Computed values

DFT-PBEsol gives a single W adatom on one layer of pseudomorphic Zn on Cu(111) (remark: not checked against measurements; the adatom is metastable, as it's lower once it enters or rearranges the surface; functionals disagree on its spin; the added element's arrangement is assumed) a minimum activation energy for surface diffusion by hopping of 0.501 eV. RPBE predicts that a single Ru adatom on two layers of pseudomorphic Pt on Ir(111) (remark: not checked against measurements; the added element's arrangement is assumed) has a minimum activation energy for surface diffusion by hopping of 0.167 eV. r2SCAN+rVV10 gives a single Ru adatom on Ti(0001) under 1.5% of biaxial tension (remark: not checked against measurements) a minimum activation energy for surface diffusion by hopping of 0.193 eV. r2SCAN+rVV10 gives a Cl monomer on Mo(110) (remark: this method missed its lab check on barriers) a minimum activation energy for surface diffusion by hopping of 0.222 eV.